First-principles data

* amorphous SiO2 with 4.1×10¹⁴ OH/cm², (1,3-cyclohexadiene)(p-cymene)ruthenium adsorbed on a full inhibitor layer of acetic acid (bound by AcOH + OH* → C2H3O2* + H2O; 3.4 per nm²), 1.45 nm² cell, gas at 10 Pa: transition-state theory on optB88-vdW//r²SCAN+rVV10 (remark: not checked against measurements; one patch of a glass that a learned potential made; the slab has a lower form; with estimated vibrations) common logarithm of the fraction of sites occupied by the intact molecule at equilibrium at 250 °C, disregarding reactions -4.7